Computed values

bare non-crystalline InGaZnO4, C atom (bonded to 3 H and Si; one of 3 alike) of intact adsorbed SiMe3Cl, at a coverage of 0.86/nm²; HSE06 ΔSCF on r²SCAN+rVV10 geometries (remark: its lab check passed, but had no case like this; one small patch, and a learned potential made the glass; at best metastable, as a reacted form is lower); C 1s binding energy (referenced to the vacuum level of the adsorbate-free surface, calibrated to one measured line) 290.28 eV